Simulation summary

According to r2SCAN with HSE06 band edges, S on Sn's site in SrSnS3 in Pnma (remark: further charges may be stable) has a transition level above valence band (+2/0) of 0.94 eV and a transition level below conduction band (+2/0) of 0.67 eV.

At the r2SCAN with HSE06 band edges level, Ti on V's site in RbVO(P2O7) in P21/c shows a unpaired electrons (charge +1) of 0.00, a unpaired electrons (charge 0) of 1 and a unpaired electrons (charge -1) of 0.00.

At the r²SCAN level, the (011) facet of Hf2AlSi2 in #71 (terminated by half a plane of Al, with HfSi beneath) shows an outer atoms move out from slab middle (Al) of -0.18 Å.

According to r2SCAN with HSE06 band edges, v_{Ca} in walstromite (BaCa2Si3O9) (Wyck. 2i, x/a = 0.27, y/b = 0.22, z/c = 0.49) (remark: further charges may be stable) has an emission width at 300 K (electron capture at charge -1) of 0.79 eV.

At the r2SCAN with HSE06 band edges level, O_{i} in dicalcium aluminate in #69 (at the allowed chemical potentials that minimize its formation energy) (remark: further charges may be stable) shows a formation energy with Fermi level in mid gap of 1.44 eV.

According to r²SCAN, the random-alloy phase of Sn0.738Zr0.262O2 in #136 has a formation energy of -2.33 eV per atom.

At the r2SCAN+rVV10 with HSE06 band edges level, interstitial Ti in h-BN in P63/mmc shows a zero phonon line (hole capture at charge 0) of 3.86 eV, a relaxation energy (hole capture at charge 0) of 0.49 eV, a mean phonon energy (hole capture at charge 0) of 106 meV, a lower bound on the Huang Rhys factor (hole capture at charge 0) of 4.6, a classical barrier to nonradiative capture (hole capture at charge 0) of 5.88 eV and an emission peak if radiative (hole capture at charge 0) of 3.38 eV.

At the r2SCAN+rVV10 with HSE06 band edges level, v_{S} in SrLaAgSe2S in #63 (remark: further charges may be stable) shows an emission width at 300 K (electron capture at charge +2) of 0.38 eV.

At the r²SCAN level, Mn23C6 in #225 shows a formation energy of 0.02 eV per atom.

According to r2SCAN with HSE06 band edges, v_{As} in CdGaAsS in #160 (remark: further charges may be stable) has a unpaired electrons (charge +3) of 0.00, a unpaired electrons (charge +1) of 0.00, a unpaired electrons (charge 0) of 1 and a unpaired electrons (charge -1) of 0.00.

At the r2SCAN+rVV10 level, BaSrCa2S4 in #74 shows an energy above hull of 42 meV/atom, a cohesive energy of 5.05 eV/atom and a density of 3.42 g/cm³.

According to r²SCAN, the H_{i}–Ta_{Zr} pair in monoclinic zirconium dioxide in #14 has a metastable transition level above valence band (+2/+1) of 3.69 eV and a metastable transition level above valence band (+1/0) of 2.20 eV.

At the r²SCAN level, v_{Ru} (q = 0) in Ti3Ru4Ge in #47 (Wyckoff position 1h (0.5, 0.5, 0.5), in the Ru-rich limit) shows a formation energy of 2.05 eV.

According to r²SCAN, the (0001) surface of MnPdGe in P-62m (ending in Mn3Ge over Pd3Ge2) has a work function of 3.92 eV.

At the r²SCAN level, the (211) facet of Nb6InSb in #200 (terminated by 2 Nb, with Nb2InSb beneath) shows a surface energy of 1.95 J/m².

According to HSE06, the (20-1) surface of Ba2Nb6O15(TeO3)2 in C2/m (ending in half a plane of O over 3 O, from the bulk band edges) has an electron affinity of 4.29 eV.